compound; space group; system; functional; remark; result
initially bare Mo(211), after adsorbing 2.1 Br per nm²; -; reaction Br(g) → Br(surface), 0.97 nm² cell; r2SCAN+rVV10; "this method missed its lab check; its electronic state is in doubt; r2SCAN+rVV10's magnetism here may be an artefact"; average reaction energy from zero to this coverage -4.49 eV
NbN; P-6m2, #187; F trapped at a vacancy of Nb, F coordinated by 2 Nb and 4 N; r²SCAN; not checked against measurements; "interstitial F–vacancy binding energy without zero-point correction (positive = attractive) 2.74 eV; E_b of interstitial F to the vacancy (with ZPE, E_b > 0 for attraction) 2.76 eV"
cleavage of the Si(OH)2-O Si-O bond in ring Si(OH)2O(SiH2O)2 (strained-SiO2 cluster model) by HF in the presence of HCl, in water; -; 1 M pre-complexed etchant, +3 explicit H2O, associative route; PBE0-D3(BJ)/SMD//B3LYP-D4; this method missed its lab check; "relative Gibbs energy of the pre-reactive complex (25 °C, separated reactants as zero) 13.8 kJ mol⁻¹; G(TS1) − G(separated reactants) for Si–F bond formation with H transfer at 25 °C 63.0 kJ mol⁻¹; G_rel of the 1st intermediate (adduct, T = 25 °C, referenced to separated reactants) 39.1 kJ mol⁻¹; Gibbs energy ΔG of the 2nd intermediate (addition complex) relative to the infinitely separated reactants at 25 °C 46.0 kJ mol⁻¹; G(product complex) − G(separated reactants) at 25 °C -13.7 kJ mol⁻¹"
amorphous Al2O3 on amorphous InGa3Zn2O8; -; "Ga atom (bonded to 5 O at 1.86 to 2.04 Å; 2.8 Å from the defect's centre; 1.0 Å into the amorphous InGa3Zn2O8 from the interface) at interstitial O (charge 0; 0.9 Å into the amorphous InGa3Zn2O8 from the interface) in a stack"; PBEsol ΔSCF on HSE06 geometries; "atoms' shifts narrowly missed their lab check; one small model of the interface"; "core-level shift (CLS) of Ga 2p from its mean binding energy inside the pristine (defect-free) amorphous InGa3Zn2O8 0.31 eV; Ga 2p initial-state shift with respect to the average binding energy in the interior of the amorphous InGa3Zn2O8 without the defect 0.21 eV; final-state term in ΔE_B(Ga 2p), taking the interior mean of the defect-free amorphous InGa3Zn2O8 as zero 0.10 eV"
TaSi2; P6222, #180; substitutional calcium impurity at the tantalum site, element-rich limits at μ_i = μ_i(pure element) or where a vacancy formation energy reaches zero, other compounds neglected; r²SCAN; not checked against measurements; "solution energy of Ca under Ta-rich conditions, relative to bulk Ca 3.02 eV; solution energy of Ca under Si-rich conditions, relative to bulk Ca 1.64 eV"
α-cristobalite SiO2(101) with 4.9 single silanols per nm²; -; band of the bend of CH bonded to two C and O (2 modes per cell) at the reacting site after the step O-HfCl3* + iPrOH → O-HfCl2(OiPr)* + HCl (earlier: HfCl4 binds at O-H and loses Cl as HCl), 1.6 nm² cell; GGA-PBEsol; "such values missed their lab check in r2SCAN+rVV10; another conformer than in r2SCAN+rVV10; the product may have lower forms"; harmonic band position averaged over modes with intensities as weights 1297 cm-1
aminated monoclinic HfO2(001), with 3.8 bridging NH2 and 3.8 bridging OH per nm²; -; "band of the Hf-Cl stretch of Cl bonded to Hf (the higher in wavenumber of 2 such; one mode per cell) at the reacting site after the step N-H* + HfCl4 → N-HfCl3* + HCl, 1.1 nm² cell"; rev-vdW-DF2; "such values missed their lab check in r2SCAN+rVV10; the product may have lower forms"; harmonic wavenumber 354 cm-1
a-InGaZnO (In:Ga:Zn = 3:1:1); -; "In atom (bonded to 5 O; to 6 O without the defect; 3.96 Å from the defect) at interstitial H (charge -1; as a hydroxyl; nearest metals Ga at 2.6 Å, Ga at 2.7 Å, In at 2.7 Å, In at 2.8 Å and In at 3.2 Å)"; LAK on r2SCAN geometries; "such values missed their lab check, which had only other elements; a learned potential made the glass; metals trap two of the electrons, and in HSE06 such forms are almost never as stable as charge +1"; ¹¹⁵In quadrupolar coupling constant C_Q -334 MHz
α-Al2O3; R-3c; interstitial Ta, charge -1, spin 1, about C1 symmetry, nucleus: Al with 3 O at 1.78 to 1.90 Å, 2.61 Å from the atom with the most spin; PBEsol on HSE06 geometries; "this charge is never the stable one; the ground state is unsure; the isotropic part lacks core polarization"; "isotropic component of the aluminum-27 hyperfine interaction 58.2 MHz; ²⁷Al dipolar hyperfine coupling b (A_∥ = a_iso + 2b) 5.96 MHz"
amorphous oxide of Ga and Zn in the atomic ratio 1:5; -; O atom (bonded to 4 Zn at 1.96 to 2.07 Å), defect-free, melt-quenched sample 4; r2SCAN with semicore states; "such values missed their lab check; a learned potential made the glass"; ¹⁷O quadrupolar coupling constant C_Q 1.76 MHz
surface reaction Rh(CH2CHCH2)3(ads) + H(ads) → Rh(CH2CHCH2)2(ads) + CH3CHCH2(ads) on Rh(100); -; -; harmonic transition-state theory on RPBE//rev-vdW-DF2; "the saddle is only one stage's, and another may be higher; the barrier may be far too high, as the path may not begin at the reactant's lowest pose; the path may not begin at the reactant's pose; DFT didn't follow the whole path; the saddle is mainly another motion than the bond's breaking"; log10 of the reverse rate constant in s⁻¹ at 300 °C, per site at unit coverages -1.9
a-InGaZnO (In:Ga:Zn = 5:1:6); -; In atom (bonded to 6 O at 2.07 to 2.31 Å), defect-free, melt-quenched sample 6; r2SCAN with semicore states; "such values missed their lab check, which had only other elements; a learned potential made the glass"; ¹¹⁵In quadrupolar coupling constant C_Q -208 MHz
dissociation of adsorbed Ta(CH3)3Cl2 into adsorbed Ta(CH3)3Cl and Cl on the Ta-covered, Al-terminated Al3Ta(110) surface (17.9 Ta nm⁻²); -; cell cross-section 1.4 nm^2; RPBE//rev-vdW-DF2; it may split as it lands; forward activation barrier from the adsorbed reactant 0.12 eV
one CO2 molecule on a free-standing h-BN sheet one atomic layer thick with a hole made by removing 16 atoms in four pyrene-fused rings, its 10 edge atoms each bearing a single H; -; the defect, once relaxed, is different on its two sides, one of which is termed upper; RPBE-D3(0) on r2SCAN+rVV10 geometries; "r2SCAN+rVV10 missed its lab check on the few such cases measured; partly strain, at r2SCAN+rVV10's lattice constant; only a gas that has settled in a well meets a barrier"; energy at the top of the permeation barrier, measured from the gas-phase level -0.214 eV
beta-Ga2O3; C2/m; Fe on Ga's site next to Zn on Ga's site, charge -1, spin 5/2, on the Ga site with 4 O at a mean 1.84 Å and the Ga site with 6 O at a mean 2.00 Å, about C1 symmetry, nucleus: O with 1 Fe at 1.88 Å, 1 Ga at 1.89 Å and 1 Zn at 1.93 Å, 1.88 Å from the atom with the most spin; r2SCAN on HSE06 geometries; in a test radical the isotropic part was over 25% off the all-electron value; "¹⁷O isotropic hyperfine coupling constant -16.5 MHz; ¹⁷O dipolar hyperfine coupling T (A∥ = a_iso + 2T) -2.42 MHz"
bare Si0.5Ge0.5(100), with buckled dimers (p(2×2)); -; "W atom (in F5W; bonded to 5 F, and to 2 Ge of the surface) of reacted WF6 (split into F5W (on Ge and Si) and F (on Si)), coverage 0.82 per nm²"; r2SCAN ΔSCF on r2SCAN+rVV10 geometries; "not checked against measurements; one random arrangement of the alloy; other products may be lower; less sure, as electrons probably drifted into a level that the hole pulls down; less sure for a transition metal in a compound"; "W 4f7/2 core-level shift with respect to W bound to 6 F atoms in gaseous WF6 -6.24 eV; final-state relaxation contribution to the W 4f7/2 chemical shift from tungsten bonded to 6 fluorine atoms in the free WF6 molecule -4.22 eV"